Calculated properties

the gas-phase oxidative addition CoCl2 + CH4 → CoH(CH3)Cl2 by r2SCAN-D4 on a saddle from the learned potential OrbMol-v2 (remark: not checked against measurements; DFT didn't confirm this saddle) → transition-state electronic energy relative to the separated reactants (quartet path) 240.6 kJ/mol
vapor-phase oxidative addition (OA) step Mo(CH2CHCHCH2)2 + HCl → MoH(CH2CHCHCH2)2Cl by ωB97M-V on a saddle from the learned potential OrbMol-v2 (remark: not checked against measurements; DFT didn't confirm this saddle) → transition-state electronic energy relative to the separated reactants, triplet path 5.2 kJ mol⁻¹
vapor-phase ligand metathesis of IrHF5 with BH3 giving IrH2F4 and BH2F by r2SCAN-D4 on a saddle from the learned potential OrbMol-v2 (remark: not checked against measurements; DFT didn't confirm this saddle; strong spin-orbit coupling is left out) → E_elec(TS) − E_elec(separated reactants) on the doublet surface 50.5 kJ mol⁻¹
gas-phase reaction MoOF4 + Si(OSiH3)3 → MoF4 + Si(O)(OSiH3)3, second reactant: a molecular model of an E′ centre, which is a threefold Si with an unpaired electron; surface modeled: silica by r2SCAN-D4 on a saddle from the learned potential OrbMol-v2 (remark: not checked against measurements; DFT didn't confirm this saddle) → transition-state electronic energy relative to the separated reactants (doublet path, step 2 of 2) 154.4 kJ/mol
the gas-phase ligand exchange Ir(acac)(cod) + SiH(CH3)3 → IrH(cod) + Si(CH3)3(OC(CH3)(CHC(CH3)(O))), acac: acetylacetonate, cod: 1,5-cyclooctadiene by r2SCAN-D4 on a saddle from the learned potential OrbMol-v2 (remark: not checked against measurements; DFT didn't confirm this saddle) → electronic energy of the transition state for step 1 of 2 on the singlet pathway relative to the separated reactants 2.4 kJ mol⁻¹
vapor-phase oxidative addition (OA) step MoBr4 + CH3CH2I → Mo(C2H5)Br4I by PW6B95-D3(BJ) on a saddle from the learned potential OrbMol-v2 (remark: not checked against measurements; DFT didn't confirm this saddle; backside and radical paths weren't searched) → transition-state electronic energy relative to the separated reactants, triplet path 150.4 kJ mol⁻¹
the gas-phase ligand exchange RuH2Cl2 + SiH4 → RuH3Cl + SiH3Cl by ωB97M-V on a saddle from the learned potential OrbMol-v2 (remark: not checked against measurements; DFT didn't confirm this saddle) → electronic energy of the transition state for step 1 of 2 on the singlet pathway relative to the separated reactants 27.1 kJ mol⁻¹, transition-state electronic energy relative to the separated reactants, triplet path 99.9 kJ mol⁻¹
gas-phase oxidative addition Cu(hfac) + HI → CuH(hfac)I, hfac: hexafluoroacetylacetonate by PBE0-D3(BJ) on a saddle from the learned potential OrbMol-v2 (remark: not checked against measurements; DFT didn't confirm this saddle) → transition-state electronic energy relative to the separated reactants, triplet path 179.1 kJ mol⁻¹
the gas-phase abstraction Mo(PhEt)2 + OH → Mo(cyclo[C(CH2CH2)CHCHCHCHCH])(PhEt) + H2O, PhEt: ethylbenzene by ωB97M-V on a saddle from the learned potential OrbMol-v2 (remark: not checked against measurements; DFT didn't confirm this saddle) → E_elec(TS) − E_elec(separated reactants) on the doublet surface -20.6 kJ mol⁻¹
gas-phase protolysis Ru(acac)2(CO)2 + HCOOH → Ru(HCOO)(acac)(CO)2 + Hacac, Hacac: acetylacetone (enol), acac: acetylacetonate by r2SCAN-D4 on a saddle from the learned potential OrbMol-v2 (remark: not checked against measurements; DFT didn't confirm this saddle) → saddle-point electronic energy on the singlet PES relative to the reactant asymptote 30.3 kJ mol⁻¹
the gas-phase oxidative addition MoI4 + H2O → MoH(OH)I4 by PBE0-D3(BJ) on a saddle from the learned potential OrbMol-v2 (remark: not checked against measurements; DFT didn't confirm this saddle) → saddle-point electronic energy on the singlet PES relative to the reactant asymptote 198.3 kJ mol⁻¹
bimolecular gas-phase abstraction step F + GeH4 → GeH3 + HF by ωB97M-V on a saddle from the learned potential OrbMol-v2 (remark: not checked against measurements; DFT didn't confirm this saddle) → E_elec(TS) − E_elec(separated reactants) on the doublet surface -2.7 kJ mol⁻¹